Simulation summary

GaS2 [P-1] was studied in r2SCAN's bands fitted to HSE06's (with spin-orbit coupling), where its band gap of the bands used, in HSE06 with spin-orbit coupling equals 2.15 eV.